DFT results

[r²SCAN+U and HSE06] Ba3CrTa2O9 in No. 12: ε_∞ = 4.43, vibrational part of the static dielectric constant = 24.7, refractive index = 2.11, n_max − n_min = 0.035, reflectance in the transparent region below the gap = 0.127, electronic contribution to the polarizability = 26.7 Å³ per formula unit
[DFT-HSE06] Gd2NBr3 in No. 2: ε_∞ = 4.12, refractive index = 2.03, n_max − n_min = 0.103, reflectance in the transparent region below the gap = 0.116, electronic contribution to the polarizability = 19.3 Å³ per formula unit
[DFT-HSE06] CaGe(SO4)3 in R3c: ε_∞ = 2.47, refractive index = 1.57, n_max − n_min = 0.002, reflectance in the transparent region below the gap = 0.049, electronic contribution to the polarizability = 17.9 Å³ per formula unit
[DFT-r2SCAN] fluor-topaz (Al2SiO4F2): ε_∞ = 2.58, vibrational part of the static dielectric constant = 3.92, refractive index = 1.61, n_max − n_min = 0.010, reflectance in the transparent region below the gap = 0.054, electronic contribution to the polarizability = 7.08 Å³ per formula unit [observed: refractive index = 1.62 (topaz, at 589 nm, mean index), size of the birefringence = 0.01 (topaz, natural, some OH for F)]
[DFT-HSE06] Ag3P2O7 in No. 74: ε_∞ = 4.30, refractive index = 2.07, n_max − n_min = 0.198, reflectance in the transparent region below the gap = 0.122, electronic contribution to the polarizability = 21.3 Å³ per formula unit
[DFT-HSE06] B1 MgSe: ε_∞ = 5.89, refractive index = 2.43, n_max − n_min = 0.000, reflectance in the transparent region below the gap = 0.173, electronic contribution to the polarizability = 6.06 Å³ per formula unit [observed: electronic permittivity = 5.9 (rock salt), refractive index = 2.48 (halite type, at 589 nm)]
[DFT-r2SCAN] RhSbP in No. 14: ε_∞ = 23.1, vibrational part of the static dielectric constant = 8.35, refractive index = 4.80, n_max − n_min = 0.313, reflectance in the transparent region below the gap = 0.429, electronic contribution to the polarizability = 11.7 Å³ per formula unit
[DFT-r2SCAN] CaLu2O4 in No. 63: ε_∞ = 3.96, vibrational part of the static dielectric constant = 16.5, refractive index = 1.99, n_max − n_min = 0.100, reflectance in the transparent region below the gap = 0.109, electronic contribution to the polarizability = 11.0 Å³ per formula unit
[r²SCAN and r²SCAN+rVV10] AgGaSnS4 in No. 82: ε_∞ = 6.12, vibrational part of the static dielectric constant = 2.97, refractive index = 2.47, n_max − n_min = 0.016, reflectance in the transparent region below the gap = 0.180, electronic contribution to the polarizability = 24.9 Å³ per formula unit
[DFT-HSE06] Y5W2O12 in C2/m: ε_∞ = 4.42, refractive index = 2.10, n_max − n_min = 0.341, reflectance in the transparent region below the gap = 0.126, electronic contribution to the polarizability = 32.0 Å³ per formula unit
[r²SCAN and HSE06] Eu2H3Br in No. 164: ε_∞ = 5.02, vibrational part of the static dielectric constant = 7.99, refractive index = 2.24, n_max − n_min = 0.169, reflectance in the transparent region below the gap = 0.147, electronic contribution to the polarizability = 13.8 Å³ per formula unit
[DFT-HSE06] Ba7Sn(BO3)6 in R-3: ε_∞ = 2.99, refractive index = 1.73, n_max − n_min = 0.006, reflectance in the transparent region below the gap = 0.071, electronic contribution to the polarizability = 45.3 Å³ per formula unit